Simulation summary

1. hexagonal TaSe₂ (space group P-6m2, No. 187), -3% biaxial (0001) strain at constant perpendicular cell length: HISS+SOC density of states within about 0.4 eV of the Fermi level 0.440 states/eV per atom